r2SCAN+U gives Pd3Cu2O8 (C2/m, No. 12) a shear modulus of 52 GPa and a Young's modulus of 140 GPa.

r2SCAN+rVV10 gives ordered W0.5Mo0.5TeS (Pmc21, No. 26) a shear modulus of 38.3 GPa and a Young's modulus of 92.1 GPa.

r²SCAN predicts that Ga2Ru4MnGe6 (I4122, No. 98) has a shear modulus of 79 GPa and a Young's modulus of 203 GPa.

r²SCAN gives Mn20TiSi7 (R-3, No. 148) a shear modulus of 102 GPa and a Young's modulus of 260 GPa.

r²SCAN predicts that Ta2Se (P4/mmm, No. 123) has a shear modulus of 34 GPa and a Young's modulus of 86 GPa.

r²SCAN predicts that Sn3Ti2O10 (Pca21, No. 29) has a shear modulus of 90 GPa and a Young's modulus of 235 GPa.

r2SCAN+rVV10 gives TaNa2N2 (R-3m, No. 166) a shear modulus of 35 GPa and a Young's modulus of 92 GPa.

r2SCAN+rVV10 gives AgPdMgLiSb2 (Pmm2, No. 25) a shear modulus of 24 GPa and a Young's modulus of 66 GPa.

r2SCAN+rVV10 gives Hf5Se8 (C2/m, No. 12) a shear modulus of 43 GPa and a Young's modulus of 106 GPa.

r²SCAN gives Ga2RuMoSi2 (F222, No. 22) a shear modulus of 113 GPa and a Young's modulus of 284 GPa.

GGA-PBEsol gives ZnZr3 (P4/mmm, No. 123) a shear modulus of 39 GPa and a Young's modulus of 104 GPa.

r²SCAN predicts that LiGa2TaN4 (Pc) has a shear modulus of 71 GPa and a Young's modulus of 182 GPa.

r²SCAN predicts that Au7InGa3Rh3O14 (R3) has a shear modulus of 53 GPa and a Young's modulus of 144 GPa.

r²SCAN gives Nb5Si3 (I4/mcm) a shear modulus of 135 GPa and a Young's modulus of 332 GPa. Experimentally, Nb5Si3 (I4/mcm) has a Young's modulus of 330 GPa.

r2SCAN+rVV10 gives SbSiSe3 (R-3, No. 148) a shear modulus of 15 GPa and a Young's modulus of 38 GPa.

r2SCAN+U gives Ta4Cu2O11 (C2221, No. 20) a shear modulus of 40 GPa and a Young's modulus of 111 GPa.